According to PBEsol+D3(BJ), AuAsO4 (No. 82) (remark: doubtful: it includes the strain energy of another functional's geometry) has a formation energy per atom of -0.5 eV atom⁻¹. At the r2SCAN+rVV10 level, Ba2BiSbO6 (C2/m) (remark: doubtful: it includes the strain energy of another functional's geometry) shows a formation energy per atom of -2.4 eV atom⁻¹. At the DFT-HSE06 level, V8Au2AlSiB4 (No. 44) shows a formation energy per atom of -0.4 eV atom⁻¹. At the DFT-HSE06 level, Mg2OS (No. 122) shows a formation energy per atom of -2.1 eV atom⁻¹.